First-principles data

* Sr4SbNTe (Cmcm), holes: HSE06 + spin-orbit coupling Seebeck coefficient α for a doping density of 1e+18/cm³ at 600 K 545 uV/K, Seebeck coefficient α for a doping density of 1e+19/cm³ at 600 K 350 uV/K, Seebeck coefficient α for a doping density of 1e+20/cm³ at 600 K 176 uV/K, Seebeck coefficient α for a doping density of 1e+21/cm³ at 600 K 68 uV/K
* vysotskite (PdS) (P4₂/m, No. 84), conduction-band electrons: r²SCAN + spin-orbit coupling (remark: The undoped crystal's own electrons and holes change the coefficient by 10 μV/K or more up to 10¹⁸ per cm³ at 300 K, up to 10¹⁹ at 600 K and up to 10²⁰ at 900 K, and the second set's often at heavier doping and lower temperature too. Those values hang on the gap, and on giving electrons and holes the same relaxation time. r2SCAN usually makes a gap too narrow. HSE06 gives these bands a gap of 0.87 eV) Seebeck coefficient α for a doping density of 1e+18/cm³ at 600 K -107 uV/K, Seebeck coefficient α for a doping density of 1e+19/cm³ at 600 K -125 uV/K, Seebeck coefficient α for a doping density of 1e+20/cm³ at 600 K -112 uV/K
* alpha-TeO₂, hole carriers: r²SCAN + spin-orbit coupling Seebeck coefficient α for a doping density of 1e+18/cm³ at 600 K 798 uV/K, Seebeck coefficient α for a doping density of 1e+19/cm³ at 600 K 600 uV/K, Seebeck coefficient α for a doping density of 1e+20/cm³ at 600 K 402 uV/K, Seebeck coefficient α for a doping density of 1e+21/cm³ at 600 K 206 uV/K
* Ag₃SbO₄ (P4₁22, No. 91), conduction-band electrons: r²SCAN + spin-orbit coupling (remark: The undoped crystal's own electrons and holes change the coefficient by 10 μV/K or more up to 10¹⁸ per cm³ at 300 K, up to 10¹⁹ at 600 K and up to 10¹⁹ at 900 K, and the second set's often at heavier doping and lower temperature too. Those values hang on the gap, and on giving electrons and holes the same relaxation time. r2SCAN usually makes a gap too narrow. HSE06 gives these bands a gap of 1.04 eV) Seebeck coefficient α for a doping density of 1e+18/cm³ at 600 K -194 uV/K, Seebeck coefficient α for a doping density of 1e+19/cm³ at 600 K -200 uV/K, Seebeck coefficient α for a doping density of 1e+20/cm³ at 600 K -104 uV/K
* santite (KB₅O₆(OH)₄·2H₂O), hole carriers: HSE06 + spin-orbit coupling (remark: The holes are so heavy that they may hop rather than move in bands, which the calculation assumes) Seebeck coefficient α for a doping density of 1e+18/cm³ at 600 K 758 uV/K, Seebeck coefficient α for a doping density of 1e+19/cm³ at 600 K 560 uV/K, Seebeck coefficient α for a doping density of 1e+20/cm³ at 600 K 361 uV/K, Seebeck coefficient α for a doping density of 1e+21/cm³ at 600 K 159 uV/K
* C₄H₁₀CaN₂O₁₀ (C2/c, No. 15), hole carriers: r²SCAN + spin-orbit coupling (remark: The holes are so heavy that they may hop rather than move in bands, which the calculation assumes) Seebeck coefficient α for a doping density of 1e+18/cm³ at 600 K 766 uV/K, Seebeck coefficient α for a doping density of 1e+19/cm³ at 600 K 568 uV/K, Seebeck coefficient α for a doping density of 1e+20/cm³ at 600 K 369 uV/K, Seebeck coefficient α for a doping density of 1e+21/cm³ at 600 K 165 uV/K
* SrCaAs₂ (P6̄2m, No. 189), conduction-band electrons: HSE06 + spin-orbit coupling Seebeck coefficient α for a doping density of 1e+18/cm³ at 600 K -601 uV/K, Seebeck coefficient α for a doping density of 1e+19/cm³ at 600 K -448 uV/K, Seebeck coefficient α for a doping density of 1e+20/cm³ at 600 K -250 uV/K, Seebeck coefficient α for a doping density of 1e+21/cm³ at 600 K -63 uV/K
* CuAlOSe (P4/nmm, No. 129), conduction-band electrons: r²SCAN + spin-orbit coupling (remark: The undoped crystal's own electrons and holes change the coefficient by 10 μV/K or more up to 10²¹ per cm³ at 300 K, up to 10²¹ at 600 K and up to 10²¹ at 900 K, and the second set's often at heavier doping and lower temperature too. Those values, of which some even have their sign reversed, hang on the overlap, and on giving electrons and holes the same relaxation time. r2SCAN can close a real gap. HSE06 gives these bands no gap) Seebeck coefficient α for a doping density of 1e+18/cm³ at 600 K 49 uV/K, Seebeck coefficient α for a doping density of 1e+19/cm³ at 600 K 49 uV/K, Seebeck coefficient α for a doping density of 1e+20/cm³ at 600 K 48 uV/K, Seebeck coefficient α for a doping density of 1e+21/cm³ at 600 K 16 uV/K
* SrLa₂O₄ (Cmcm, No. 63), conduction-band electrons: HSE06 + spin-orbit coupling Seebeck coefficient α for a doping density of 1e+18/cm³ at 600 K -566 uV/K, Seebeck coefficient α for a doping density of 1e+19/cm³ at 600 K -369 uV/K, Seebeck coefficient α for a doping density of 1e+20/cm³ at 600 K -181 uV/K, Seebeck coefficient α for a doping density of 1e+21/cm³ at 600 K -54 uV/K
* HfZnPN (R3̄m, No. 166), conduction-band electrons: HSE06 + spin-orbit coupling Seebeck coefficient α for a doping density of 1e+18/cm³ at 600 K -639 uV/K, Seebeck coefficient α for a doping density of 1e+19/cm³ at 600 K -446 uV/K, Seebeck coefficient α for a doping density of 1e+20/cm³ at 600 K -250 uV/K, Seebeck coefficient α for a doping density of 1e+21/cm³ at 600 K -73 uV/K
* PrAgPb (P6₃mc, No. 186), hole carriers: r²SCAN + spin-orbit coupling (remark: The undoped crystal's own electrons and holes change the coefficient by 10 μV/K or more up to 10²⁰ per cm³ at 300 K, up to 10²⁰ at 600 K and up to 10²⁰ at 900 K, and the second set's often at heavier doping and lower temperature too. Those values, of which some even have their sign reversed, hang on the overlap, and on giving electrons and holes the same relaxation time. r2SCAN can close a real gap. In the DFT code and without spin-orbit coupling, HSE06 gives these bands no gap) Seebeck coefficient α for a doping density of 1e+18/cm³ at 600 K -33 uV/K, Seebeck coefficient α for a doping density of 1e+19/cm³ at 600 K -32 uV/K, Seebeck coefficient α for a doping density of 1e+20/cm³ at 600 K -26 uV/K, Seebeck coefficient α for a doping density of 1e+21/cm³ at 600 K 30 uV/K
* Mg2Cd3TeS4 (I-4m2), electrons: r²SCAN + spin-orbit coupling Seebeck coefficient α for a doping density of 1e+18/cm³ at 600 K -376 uV/K, Seebeck coefficient α for a doping density of 1e+19/cm³ at 600 K -190 uV/K, Seebeck coefficient α for a doping density of 1e+20/cm³ at 600 K -62 uV/K